Computed values

(10-14) facet of MgCl2, ligand transfer Cl* + Sn(acac)2 → acac* + SnCl(acac), which hands acac to a top Mg atom (originally bonded to 5 Cl), cell area 1.56 nm² | ωB97M-V//r²SCAN+rVV10 (remark: not checked against measurements) | adsorption energy of the reactant in the initial state, negative when bound: -1.82 eV | energy change of reaction, separated reactants to products after desorption: -0.64 eV | energy change from the separated reactants to the products as adsorbed, desorption not included: -1.22 eV | energy to desorb the gaseous product: 0.58 eV